{"formula": "ZrTi₂VN₄", "sg": "F222", "case": "neutral titanium monovacancy (v_{Ti}) (site 1 of 2), 32-atom cell, μ_i = μ_i(pure element)", "xc": "r²SCAN+rVV10", "remark": "doubtful: it includes the strain energy of another functional's geometry", "E_f [eV]": 3.41}
{"formula": "SrCu₂B₂O₆", "sg": "I4/mcm", "xc": "DFT (r2SCAN)", "remark": "not the ground state", "largest on-site spin moment [Bohr magnetons]": 0.671}
{"formula": "silver aluminum oxide", "sg": "I4̄2d", "case": "(110) surface plane, 8.7 Å thick layer", "xc": "TASK", "CBM depth below vacuum [eV]": 3.51}
{"formula": "Cs₂SbOF₅", "sg": "I4mm", "case": "(100) surface plane, 6.3 Å thick layer", "xc": "SevenNet-0 (machine-learned potential)", "surface energy σ [J m⁻²]": 0.11}
{"formula": "ScTeI", "sg": "Pmmn", "case": "nanosheet, 1-layer", "xc": "DFT (LDA)", "VBM depth below vacuum [eV]": 5.35}
{"formula": "Al₂SiS", "sg": "I4̄2d", "case": "(110) surface plane, 3.9 Å thick layer", "xc": "HISS", "calculated minimum direct band gap [eV]": 2.338}
{"formula": "chromium disilicide", "sg": "Fddd", "case": "(001) surface plane, 10.5 Å thick layer", "xc": "LAK", "WF [eV]": 4.10, "measured": "CrSi2 (C40, P6222): work function = 3.9 eV"}
{"formula": "Zr₂Ni₇", "sg": "C2/m", "case": "(001) surface plane, 17.9 Å thick layer", "xc": "DFT (LDA)", "WF [eV]": 5.09}
{"formula": "Cs₂PdH₂", "sg": "Pnnm", "case": "neutral palladium monovacancy (VPd), 30-atom cell, μ_i = μ_i(pure element)", "xc": "hybrid DFT (HSE06)", "remark": "doubtful: it includes the strain energy of another functional's geometry", "E_f [eV]": 1.39}
{"formula": "MgSn₂O₃", "sg": "Pmmn", "case": "neutral oxygen self-interstitial (Oᵢ), simulation box of 24 atoms", "xc": "sX-LDA", "calculated largest spacing between adjacent energy levels near the Fermi level [eV]": 1.713, "calculated energy separation between the highest filled and lowest empty states [eV]": 1.713}
{"formula": "ZrIrSi", "sg": "Pnma", "xc": "r²SCAN+rVV10", "volume [Å³/atom]": 15.9}
{"formula": "AlB₂SbAs₂", "sg": "Cm", "xc": "DFT (LDA)", "volume [Å³/atom]": 17.1}
{"formula": "Ba₃SiO", "sg": "Imma", "case": "arsenic at the silicon position (AsSi), 1 out of 6", "xc": "DFT (LDA)", "calculated energy separation between the highest filled and lowest empty states [eV]": 0.000}
{"formula": "Zr₄CoNi₃Bi₄", "sg": "P4̄3m", "xc": "vdW-DF3-opt2", "volume [Å³/atom]": 20.0}
{"formula": "Nb₂VRh", "sg": "P4₂/mmc", "case": "zirconium at the vanadium position (Zr_{V}), 1 out of 8", "xc": "hybrid DFT (HSE06)", "N(E) within ~0.4 eV of E_F [states/eV per atom]": 0.566}
{"formula": "LaScPd6", "sg": "P4/mmm", "case": "neutral Sc vacancy, 32-atom cell", "xc": "DFT-PBEsol", "N(E) within ~0.4 eV of E_F [states/eV per atom]": 0.709}
{"formula": "BaSr₂Cu", "sg": "R3̄m", "case": "(112̄0) surface plane, 8.7 Å thick layer", "xc": "r²SCAN+SOC", "calculated band gap [eV]": 0.00}
{"formula": "Ge₆C", "sg": "R3m", "xc": "hybrid DFT (HSE06)", "N(E) within ~0.4 eV of E_F [states/eV per atom]": 0.056}
{"formula": "Nb₂Pt₃", "sg": "Immm", "case": "(001) surface plane, 21.2 Å thick layer", "xc": "DFT-PBEsol", "N(E) within ~0.2 eV of E_F [states/eV per atom]": 0.880}
{"formula": "LiBeN", "sg": "P2₁/c", "case": "(001) surface plane, 7.1 Å thick layer", "xc": "hybrid DFT (HSE06)", "surface energy σ [J m⁻²]": 2.63}
{"formula": "TiPtCu₂", "sg": "P2₁/m", "xc": "DFT (r2SCAN)", "calculated band gap [eV]": 0.00}
{"formula": "Heusler NbRu₂Al", "xc": "r²SCAN+rVV10+SOC", "N(E) within ~0.4 eV of E_F [states/eV per atom]": 0.072}
{"formula": "Ca₄Mg₂CoRh₃", "sg": "C2", "xc": "MACE-MPA-0 (machine-learned potential)", "volume [Å³/atom]": 22.1}
{"formula": "U₂PN₂", "sg": "P3̄m1", "xc": "DFT (LDA)", "volume [Å³/atom]": 15.3}